r2SCAN+rVV10 predicts that a substrate-free HfO2 film with a thickness of 4 cation layers, cut parallel to the (100) plane of the polar Pca21 crystal (polar axis along c, 2 H2O adsorbed on each surface per 25 Å² cell) (remark: not checked against measurements) has a surface stress fxx (x along the 5.01 Å cell edge, tensile > 0) of 0.51 N/m, a surface stress ⊥ 5.01 Å cell edge (+ tensile, − compressive) of -1.29 N/m and an unsigned shear surface stress along the cell's 5.01 Å side of 1.34 N/m.